Computed values

Task: estimate the DFT-PBE result for a neutral Cs self-interstitial (Cs_i) in trigonal Cs2NbF6 in P-3m1, No. 164 (27-atom cell).
Answer: largest host-atom relaxation distance 1.108 Å

Task: estimate the PBE+D3(BJ) result for neutral interstitial H (H_i) in trigonal InGa3Se3S in P3m1, No. 156 (32-atom cell).
Answer: largest host-atom relaxation distance 0.510 Å

Q: What does DFT-PBEsol give for a neutral O self-interstitial (O_i) in ilmenite-type manganese metagermanate in R-3, No. 148 (40-atom cell)?
A: The largest host-atom relaxation distance is 0.870 Å.

Task: estimate the DFT-PBEsol result for neutral interstitial Li (Li_i) in rhombohedral GeSi7 in R3m, No. 160 (32-atom cell).
Answer: largest host-atom relaxation distance 0.091 Å

Q: What does DFT (LDA) give for a neutral H interstitial in Sc2AlN3 in C2/m (36-atom cell)?
A: The largest host-atom relaxation distance is 0.265 Å.

Q: What does DFT-PBEsol give for neutral interstitial N (N_i) in monoclinic TaNbP4 in Cm, No. 8 (36-atom cell)?
A: The largest host-atom relaxation distance is 0.194 Å.

Task: estimate the DFT-PBEsol result for a neutral Ge interstitial in SnGe3Te4 in Cm (24-atom cell).
Answer: largest host-atom relaxation distance 0.496 Å

Task: estimate the r²SCAN+D3(BJ) result for a neutral S self-interstitial (S_i) in trigonal Hf4TaS6Te4 in P-3m1, No. 164 (45-atom cell).
Answer: largest host-atom relaxation distance 0.360 Å